Simulation summary

| Compound | Space group | Functional | Result |
|---|---|---|---|
| CuCrO(PO4) | C2/c | r2SCAN+U | site magnetic moment (max.) 2.43 μB; magnetisation μ0M 0.28 T; energy change from FM to the most stable non-FM ordering -33.9 meV per magnetic atom |
| orthorhombic TcAl₆ | Cmcm, #63 | DFT-r2SCAN | ΔEf -0.28 eV per atom |
| tetragonal Be₂(SO₄)F₂ | I-42d, #122 | DFT-r2SCAN | mass density 2.37 g/cm³; E_coh per atom 5.11 eV per atom |
| orthorhombic CdClF | Pmn2₁, #31 | DFT-r2SCAN | ΔEf -1.88 eV per atom |
| tetragonal K₄Ni₃F₁₂ | I4₁/amd, #141 | r2SCAN+U | theoretical energy band gap 1.70 eV |
| cubic VOF | P2₁3, #198 | DFT-HSE06 | theoretical energy band gap 1.83 eV |
| rhombohedral B₆S | R-3m, #166 | DFT-r2SCAN | ΔEf -0.28 eV per atom |
| orthorhombic WMn₂B₂ | Cmmm, #65 | DFT-r2SCAN | ΔEf -0.34 eV per atom |
| tetragonal BeIn₂S₄ | I-4, #82 | r2SCAN, averaged at 300 K | ⟨mh*⟩ 0.89 m_e |
| Rb2MnOF4 | P4/mmm | r2SCAN+U | volume per atom 17.6 Å^3/atom |
| tetragonal BaAg₂O₂ | I4₁/amd, #141 | DFT-r2SCAN | mass density 6.90 g/cm³; energy above the convex hull of competing phases 17 meV/atom; E_coh per atom 3.97 eV per atom |
| orthorhombic CuZn₂GaSe₄ | P222₁, #17 | r2SCAN+rVV10 | mass density 5.48 g/cm³; E_coh per atom 3.36 eV per atom |
| NaMn2SbSe | I4mm | DFT-r2SCAN | max. AM spin splitting 0.57 eV; average altermagnetic spin splitting 0.225 eV; energy gain of the most stable altermagnetic configuration over the lowest non-altermagnetic one 3.7 meV per magnetic atom |
| tetragonal CsCuMoSe₄ | I-4, #82 | DFT-r2SCAN | magnetization M 0.00 μB/atom |
| cubic MgNiO₂ | Fd-3m, #227 | r2SCAN+U | mass density 5.18 g/cm³; energy above the convex hull of competing phases 9 meV/atom |
| monoclinic MgMn₂As₂ | Cm, #8 | DFT-r2SCAN | theoretical energy band gap 0.13 eV |